Calculated properties

Cu₃Zn [I4/mmm, #139] | r2SCAN meta-GGA | resistivity ρ at 300 K 2.8 μΩ cm
GeSiC [P3m1], at 9 GPa | GFN1-xTB (tight binding) (remark: without LO-TO splitting) | maximum zone-center phonon frequency (no LO-TO splitting) 708 cm⁻¹
Mn₂CoPt [P4/mmm, #123] | DFT (PBEsol) | net magnetic moment μ 0.69 μB/atom
Na₂TlNbO₄ [I4̄2m, #121], ε_biax = -2% in the (001) plane | HSE06 hybrid DFT | calculated band-gap energy 4.46 eV